We ran HSE06 on r2SCAN+rVV10 geometries on an isolated slab with 2 metal-atom layers built from bulk P21/c Hf₀.₅Zr₀.₅O₂ in the (100) orientation (interleaved Hf and Zr atomic planes, adsorbate-free) (remark: not checked against measurements; the k-mesh can miss a band edge) and found that its E_vac − E_VBM averaged over both surfaces is 8.36 eV, its EA (average of both surfaces) is 3.30 eV and its computed energy gap (counting any surface states) is 5.06 eV.